Q: What does r2SCAN+rVV10 give for HfSiO4 in I41md (remark: doubtful: it includes the strain energy of another functional's geometry)?
A: The energy of mixing from HfO2 and SiO2 in the P42/mnm structure is 174.8 meV/atom.